First-principles data

HISS gives WCo4NiSi9 [R3m] (-3.6% uniaxial strain along [1-100]) an electronic density of states near the Fermi level (within about 0.4 eV) of 0.243 states/eV per atom. PET-MAD-S 1.6 (machine-learned potential) predicts that KCuF6 [R-3, rhombohedral] has a cell volume per atom of 13.6 Å^3/atom. r²SCAN gives Ga4Y3N7 [R3m, rhombohedral] a formation enthalpy of -0.79 eV/atom. r²SCAN gives Ru4Rh2NiAl7 [C2/m, monoclinic] (at 6 GPa) a lattice parameter along the a axis of 12.45 Å, a b-axis length of 4.153 Å, a lattice parameter c of 8.805 Å, a theoretical density of 8.037 g/cm^3, a nearest-neighbor distance averaged over all atoms of 2.517 Å and a shortest bond length from Ru to its first coordination sphere of 2.507 Å. PBEsol+DMFT gives AuCoS2 [P2/c, monoclinic] a maximum dynamically screened moment of a d shell in the paramagnetic state of 0.000 μ_B, a max. d-shell μ_inst of 1.268 μ_B and a quasi-particle mass in units of the bare band mass of 1.155. r²SCAN predicts that In3Al5PAs7 [R3m, rhombohedral] has an electron effective mass of 0.10 m0. mBEEF gives Mo4ReS9Te [Cm, monoclinic] (-2.4% biaxial strain in the (001) plane) an electronic density of states near the Fermi level (within about 0.4 eV) of 0.450 states/eV per atom, a spin polarisation in the vicinity of the Fermi level of 13.80 % and a maximum local spin moment of 0.361 μ_B. GLLB-SC gives Cd5Pb3S7Te [Cm, monoclinic] an electron effective mass of 0.58 m0. r²SCAN gives C1b MnPtSn a computed energy band gap of 0.00 eV. GGA-PBEsol gives Zn2Fe3Ge [R-3m, rhombohedral] a formation enthalpy of 0.05 eV/atom. GGA-PBEsol predicts that Hf6NiBi2 [P-62m] has a formation enthalpy of -0.32 eV/atom. DFT-LDA gives Na2Cd2PSb [R3m, rhombohedral] (remark: doubtful: it includes the strain energy of another functional's geometry) a formation enthalpy of -0.27 eV/atom. r²SCAN gives Ti5Zn2Al [I4/mmm, tetragonal] an electronic density of states near the Fermi level (within about 0.2 eV) of 0.986 states/eV per atom, a VRH shear modulus G of 59.35 GPa, an E_VRH of 152.5 GPa, a C11 of 173.9 GPa, a C12 of 79.86 GPa and a C13 of 99.27 GPa. GGA-PBEsol predicts that Cs4IrS4 [C2/m, monoclinic] (remark: not the ground state) has a maximum local spin moment of 1.233 μ_B. PET-OMat-S+D3(BJ) (machine-learned potential) gives CuGaSe2 [Ibam, orthorhombic] a formation enthalpy of -0.31 eV/atom. In the lab, CuGaSe2 (I-42d) shows a formation enthalpy of -316.6 kJ/mol, or -0.8203 eV/atom. PBEsol+SOC predicts that NpAsSe [P4/nmm, tetragonal] has an electronic density of states near the Fermi level (within about 0.2 eV) of 1.799 states/eV per atom, a maximum local spin moment of 3.159 μ_B and a largest magnitude of the atomic orbital moment μ_L of 2.886 μ_B.